Computed values

Q: What does r2SCAN+rVV10 give for one adsorbed W atom on an Pt(100) substrate (remark: a lower site may have been missed; the adatom is metastable, as it's lower once it enters or rearranges the surface)?
A: The distance to the nearest Pt atom (at its lowest site) is 2.42 Å, the height above the clean surface's outermost atom (at its lowest site) is 1.40 Å, the Bader charge (at its lowest site) is 1.15 e and the magnitude of its Hirshfeld spin moment (at its lowest site) is 0.91 μB.